Calculated properties

At the RPBE//rev-vdW-DF2 level, N2H4* dissociation to NH2NH* and H* on the Ru(0001) surface at a Cp precoverage of 1.9 nm⁻² (1.59 nm² cell) (remark: the clean surface's cell may differ in width) shows a change in apparent activation energy relative to the clean surface, both measured from the gas phase of 0.49 eV.
At the RPBE//rev-vdW-DF2 level, *CO2 → *CO + *O on Rh(211) predosed with oxygen to 15.0 atoms nm⁻² (1.07 nm² cell) (remark: the barrier may be too high, as the path starts above the reactants' lowest state; the layer rearranges into a higher form than its reference, and a lower one may exist; the search may have missed a lower arrangement of the layer; it binds differently on the clean surface) shows a change in apparent activation energy relative to the clean surface, both measured from the gas phase of 2.36 eV.
At the r²SCAN+rVV10//rev-vdW-DF2 level, the reaction Mo(PhEt)2* + O* → Mo(cyclo[C(CHCH3)CHCHCHCHCH])(PhEt)* + OH* on Mo(110) precovered with 4.6 O per nm² (1.75 nm² cell, PhEt: ethylbenzene) (remark: the same calculation in rev-vdW-DF2 missed its lab check on clean surfaces' barriers; the clean surface's cell may differ in width) shows a change in apparent activation energy relative to the clean surface, both measured from the gas phase of 0.79 eV.